Computed values

When a neutral oxygen vacancy defect (next to 3 Pd) in Mg2Pd3O8 (P6_3mc) (26-atom cell, from the pure elements) is calculated with LDA (remark: doubtful: it includes the strain energy of another functional's geometry), the formation energy is 2.24 eV.

When a two-dimensional (2D) nanosheet of Sn2GeSe6 (C2/m) (2 layers) is calculated with r²SCAN, the E_vac − E_CBM is 5.53 eV.

When La9Pd2Pt4 (P1) is calculated with SevenNet-l3i5 (machine-learned potential), the transverse elastic wave velocity in the polycrystal is 0.811 km/s and the θD^el is 90.31 K.

We ran MS2 on B2 CoFe (Pm-3m) and found that its net magnetic moment μ is 2.35 Bohr magnetons per atom. Experimentally, it has a saturation moment per atom of 2.4 μB (nearly complete atomic order).

We ran PBE on the (110) facet of NbTaC2 (P4/mmm) (4.5 Å film) and found that its surface energy σ is 1.67 J m-2.

We ran PBEsol on Ga2CO (P3m1) (remark: without LO-TO splitting) and found that its top zone-centre optical mode is 653 1/cm.

We ran PBE on the (100) facet of Na2HgO2 (I4/mmm) (6.9 Å film) and found that its computed minimum direct band gap is 0.932 eV.

We ran PBEsol on the (010) facet of CoTe2 (Pnnm) (12.4 Å film) and found that its surface energy σ is 0.47 J m-2.

We ran MACE-MPA-0 (machine-learned potential) on ScIrSi3 (I4mm) and found that its enthalpy of formation is -0.64 eV per atom.

When Cs2Ge2I2ClBr3 (P1) is calculated with LDA, the V/N is 33.3 Å³ per atom.

When the (001) facet of FeSi-type PtGa (5.0 Å film) is calculated with PBEsol, the work function φ is 4.88 eV.

When a neutral germanium vacancy defect (site 1 of 2) in GeSi2N4 (Pm) (28-atom cell) is calculated with PBEsol, the mean outward displacement of first-shell atoms from the defect site is 0.002 Å and the max. displacement of host atoms is 0.208 Å.